According to DFT-LDA, GeNi8SiY2 in Immm (remark: doubtful: it includes the strain energy of another functional's geometry) has a mixing energy relative to YNi4Si and YNi4Ge in the Cmmm structure of -0.151 meV atom⁻¹.